DFT results

Crystal	Symmetry	System	Theory	Remark	CBM effective mass [m_e]
Sn3Ge6Se4S2Te3	Cm	-	LDA	doubtful	0.31
monoclinic GaAl5Sb5As	Pm	-	PBEsol	-	0.07
tetragonal Sb2O2BrI	P4mm	two-dimensional crystal, number of layers: 1	PBE+D3(BJ)	-	0.22
CsKAgSbCl6	F-43m	-	PW91	-	0.35
monoclinic CaSnGeO5	C2/c	-	PBEsol	-	0.34
rhombohedral In4AlP3As2	R3m	-	LDA	-	0.04
monoclinic CsRbGe2Cl6	Pm	-	PBE	-	1.24
tetragonal In3Ga2P5	I-4m2	-	PBE	-	0.06
Ga2Al3As2Sb3	Cm	-	PBE	-	0.04
BaCaHfSnO6	I-4	-	r2SCAN+D3(BJ)-ATM	-	0.41
3R-MoS2	R3m	two-dimensional crystal, 2L	r2SCAN+D3(BJ)	-	0.44
AgP2BiSe6	P21	-	optB88-vdW	doubtful	1.06
monoclinic Cd2Mg5Zn3Te10	Pm	-	GLLB-SC	-	0.16
orthorhombic Sn2GeSiO8	Imm2	-	r2SCAN	-	0.27
rhombohedral Y2InAlO6	R3	-	r2SCAN	-	0.45
monoclinic ScInO3	C2/m	-	PBE	-	0.42
monoclinic InGa5N6	Pm	-	PBE	-	0.11
trigonal Ca6As3Br2Cl	P31m	-	PBEsol	-	0.29
triclinic Ga4AlAsPSb3	P1	-	PBE	doubtful: the gap is so narrow that the bands may be inverted	0.02
Cu2In2STe3	C2	-	r2SCAN	-	0.05
monoclinic BiBr3	C2/m	two-dimensional crystal, 2L	PBEsol+D3(BJ)	-	0.49
rhombohedral Sb2STe2	R3m	two-dimensional crystal, 2L	PBE+D3(BJ)	-	0.11
trigonal K5NaSb2	P3m1	-	r2SCAN	-	0.15
rhombohedral ZrSiC2	R3m	-	PBEsol	-	0.48
orthorhombic AgAlTe2	Fdd2	-	MS2	-	0.13
monoclinic MgZnCl4	C2/m	-	PBE+D3(BJ)	-	0.47
trigonal Hf3TiSi2C6	P31m	-	LDA	-	0.35
GaTe	R3m	sheet, 4 layers	SCAN	-	0.26
monoclinic ScInAlN3	Cc	-	PBE	-	0.45
tetragonal AuBr	P42/ncm	two-dimensional crystal, number of layers: 1	vdW-DF-cx	-	1.51
orthorhombic SnO	Pmn21	two-dimensional crystal, 3L	PBE+D3(BJ)	-	0.33
rhombohedral CsRbH2	R-3m	-	RPBE	doubtful	0.50